Calculated properties

compound  symmetry  theory  minimum direct gap minus fundamental gap from HSE06 with spin-orbit coupling [eV]  E_g(HSE06) − E_g(HSE06+SOC) [eV]
CsK2As7P4  No. 2  HSE06 with spin-orbit coupling  0.08  0.00
LiPt2S3  No. 186  HSE06 with spin-orbit coupling  0.10  0.09
CdSn4Te5  P3m1  HSE06 with spin-orbit coupling  0.00  0.15
K2PdAs2  Cmcm  HSE06 with spin-orbit coupling  0.09  0.01
NbOI2  No. 5  HSE06 with spin-orbit coupling  0.05  0.09
SrGeN2  R-3m  HSE06 with spin-orbit coupling  0.00  0.00
SrBeBiH  No. 156  HSE06 with spin-orbit coupling  0.61  0.56
KSbS2  P21/c  HSE06 with spin-orbit coupling  0.00  0.01